Calculated properties

O/Rh(111) after exposure to 30 L of O2 at 300 K / kinetic Monte Carlo on PET-MAD (a learned potential) / oxygen surface coverage: 0.68 ML